formula; space group; functional; remark; result
SrHgSb2O7; P4122, tetragonal; G0W0 with the Bethe-Salpeter equation (from r²SCAN); estimated for the indirect exciton, with the direct one at 2.66 eV; calculated optical gap by G0W0 and the Bethe-Salpeter equation 2.30 eV
Mg3Si4(BF4)6F16; C2, monoclinic; G0W0 with the Bethe-Salpeter equation (from r²SCAN); -; "calculated optical gap by G0W0 and the Bethe-Salpeter equation 11.39 eV; energy of the lowest direct exciton by G0W0 and the Bethe-Salpeter equation 11.39 eV; calculated binding energy of the exciton that the optical gap counts 2.66 eV"